Computed values

Compound, Case, Method, Remark, Result
β-Si₃N₄(0001) functionalized with Si-H (6.0 nm⁻²) and NH (6.0 nm⁻²), "reaction RuO4 → RuO4(H)* (in which the surface's Si-H bond parts, with what it took from the surface in brackets), surface cell area 1.50 nm², p = 10 Pa", transition-state theory on r2SCAN+rVV10, this method missed its lab check on sticking probabilities; an electron probably moves on adsorption; the path was followed in a higher electronic state; with estimated vibrations, "log10(r_net / s⁻¹) per site at 150 °C, competing reactions neglected 2.0; log10(r_net / s⁻¹) per site at 250 °C, competing reactions neglected 1.9; log10(r_net / s⁻¹) per site at 350 °C, competing reactions neglected 1.8; log10(r_net / s⁻¹) per site at 450 °C, competing reactions neglected 1.8"
amorphous HfO2 with 6.7 OH per nm², "reaction Ru(tmm)(CO)3 → Ru(tmm)(CO)2* + CO (Ru(tmm)(CO)3 = tricarbonyl(trimethylenemethane)ruthenium) at a full inhibitor layer of bis(dimethylamino)dimethylsilane (bound by SiMe2(NMe2)2 + H* → SiC4H12N* + C2H7N; 1.7 per nm²), less one molecule per cell,, 1.19 nm² cell, gas at 10 Pa", transition-state theory on ωB97M-V//r2SCAN+rVV10, not checked against measurements; a spectator ligand has slipped on or left its metal; one patch of a glass that a learned potential made; with estimated vibrations, "log10(r_net / s⁻¹) per site at 150 °C, competing reactions neglected -9.5; log10(r_net / s⁻¹) per site at 250 °C, competing reactions neglected -7.7; log10(r_net / s⁻¹) per site at 350 °C, competing reactions neglected -6.4"
"methylated amorphous SiO2 (a model of SiOCH), with 2.8 Si-CH3 and 1.4 OH per nm², carrying the product of C-H* + RuO4 → C-(RuO4·H)*", "reaction RuO2(OH)(μ-O)* + H2 → RuHO(OH)2(μ-O)*, surface cell area 1.45 nm², p = 10 Pa", transition-state theory on rev-vdW-DF2//r2SCAN+rVV10, "not checked against measurements; one patch of a glass that a learned potential made; the product can fall back, so it assumes a further step that takes 1 s; the slab may have a lower form", "log10(r_net / s⁻¹) per site at 150 °C, competing reactions neglected -10.9; log10(r_net / s⁻¹) per site at 250 °C, competing reactions neglected -8.3; log10(r_net / s⁻¹) per site at 350 °C, competing reactions neglected -7.0; log10(r_net / s⁻¹) per site at 450 °C, competing reactions neglected -7.3"
bare Ru(0001), "reaction SiH(NMe2)3 → Si(NMe2)3* + H* (SiH(NMe2)3 = tris(dimethylamino)silane) at a full inhibitor layer of (dimethylamino)trimethylsilane (bound by SiMe3(NMe2) → SiC5H14N* + ½ H2; 1.9 per nm²), less one molecule per cell,, 1.57 nm² cell, gas at 10 Pa", transition-state theory on r2SCAN+rVV10, not checked against measurements; assumes that the H is carried off; with estimated vibrations, "log10(r_net / s⁻¹) per site at 150 °C, competing reactions neglected 4.3; log10(r_net / s⁻¹) per site at 250 °C, competing reactions neglected 4.3; log10(r_net / s⁻¹) per site at 350 °C, competing reactions neglected 4.2"
amorphous Al2O3 with 7.2 OH per nm², "reaction O-[C3H9Si]* + MoOF4 → O-MoOF3* + [C3H9Si]F at a full inhibitor layer of (dimethylamino)trimethylsilane (bound by SiMe3(NMe2) + H* → SiC3H9* + C2H7N; 2.7 per nm²), 1.11 nm² cell, gas at 10 Pa", transition-state theory on HSE06-D3(BJ)//r2SCAN+rVV10, not checked against measurements; an unconfirmed saddle; one patch of a glass that a learned potential made; the slab has a lower form; with estimated vibrations, "log10(r_net / s⁻¹) per site at 250 °C, competing reactions neglected -5.6; log10(r_net / s⁻¹) per site at 400 °C, competing reactions neglected -4.6; log10(r_net / s⁻¹) per site at 550 °C, competing reactions neglected -4.0"
bare W(110) surface, "reaction SiH2I2 → SiH2I* + I* at a full inhibitor layer of (dimethylamino)trimethylsilane (bound by SiMe3(NMe2) → SiC5H14N* + ½ H2; 2.0 per nm²), less one molecule per cell,, surface cell area 1.48 nm², p = 10 Pa", transition-state theory on rev-vdW-DF2//r2SCAN+rVV10, not checked against measurements; an upper limit; other bonds change too; with estimated vibrations, "log10(r_net / s⁻¹) per site at 250 °C, competing reactions neglected 4.1; log10(r_net / s⁻¹) per site at 400 °C, competing reactions neglected 4.1; log10(r_net / s⁻¹) per site at 550 °C, competing reactions neglected 4.0"